First-principles data

| compound | case | functional | shortest nonbonded distance from Ru of the adsorbed species to H of the substrate surface [angstrom] |
|---|---|---|---|
| RuCp2 adsorbed on Ge(110), with one H on each top Ge atom | associative (non-dissociative) adsorption at 0.74 nm⁻² | r²SCAN+rVV10 | 3.39 |
| RuCp2 adsorbed on GaN(10-10), with one NH2 on each top Ga and one H on each top N | associative (non-dissociative) adsorption at 1.01 nm⁻² | r²SCAN+rVV10 | 3.15 |